DFT results

When a 2D sheet of vanadium diselenide (-1% uniaxial strain along the shortest lattice vector) is calculated with optB88-vdW (remark: not the ground state; doubtful), the total magnetic moment per atom is 0.10 Bohr magnetons per atom. We ran PBE+U on Ca3 Cr1 Mn1 O6 (R3̄c, rhombohedral) and found that its total magnetic moment per atom is 0.64 Bohr magnetons per atom. When LaBiV2O8 (I-4m2) is calculated with PBE+U, the total magnetic moment per atom is 0.00 Bohr magnetons per atom. When nickel bromide (R3̄m, rhombohedral) is calculated with LDA, the total magnetic moment per atom is 0.67 Bohr magnetons per atom.